DFT results

With PBEsol, we obtain for Si substituting for Al (next to 1 Cu and 6 Pt) in Pt3CuAl4 (space group R3) (1 in 16) a lattice constant a of 6.854 Å, a lattice constant c of 8.343 Å, a mean distance from the doped site to its 7 nearest neighbours of 2.543 Å and a change in volume per atom of -0.246 %. With rev-vdW-DF2, we obtain for a cobalt substitutional on ruthenium in LaRu2Al2B (lanthanum ruthenium aluminum boride) (space group No. 123) (on 1 of 8 sublattice sites) a density of states within about 0.4 eV of the Fermi level of 0.427 states/eV per atom. With PBE, we obtain for a neutral selenium monovacancy in ordered PbS0.75Se0.25 (space group No. 166) (periodic cell with 32 atoms) (remark: doubtful) a net spin moment of the cell of 0.117 μB and a largest spin moment on one atom of 0.016 μB. With PBEsol, we obtain for the (1 0 0) facet of Co2HfSi2 (cobalt hafnium silicide) (space group No. 139) (7.4 Å slab) a surface energy of 2.89 J/m2. With revPBE, we obtain for the (1 1 0) B2 PdLi surface (6.2 Å slab) a density of states within about 0.2 eV of the Fermi level of 0.346 states/eV per atom. With PW91, we obtain for the (1 1 0) CsCl-type AgSc surface (9.6 Å slab) a density of states within about 0.2 eV of the Fermi level of 1.091 states/eV per atom. Calculations on Zr substituting for Hf in HfNbCN (space group R3m) (7.69% Zr) with r2SCAN yield a density of states within about 0.4 eV of the Fermi level of 0.308 states/eV per atom. Calculations on the (1 0 0) intermetallic Ag2CuSn surface (space group No. 31) (9.2 Å slab) with LDA (remark: doubtful: it includes the strain energy of another functional's geometry) yield a surface energy of 0.95 J/m2. With PBEsol, we obtain for Sb substituting for Sn (site 4 of 5) in Sn5SiGe6 (space group P3m1) (20% Sb) a computed gap between filled and empty levels of 0.000 eV. Calculations on a thin film exposing the (0001) face of Zr3CN (~10 Å thick, outermost C replaced by O) with PBE yield a work function of 4.12 eV. With PW91, we obtain for the (11-20) facet of LuF3 (lutetium fluoride) (space group No. 164) (7.7 Å slab) (remark: doubtful: it includes the strain energy of another functional's geometry) a surface energy of 0.46 J/m2. Measurements on bulk PbSnS2 (Pnma) find an optical gap of 1.05 eV. Calculations on the (11-20) facet of PbSnS2 (lead tin sulfide) (space group No. 166) (8.4 Å slab) with LDA yield a computed band gap of 1.03 eV.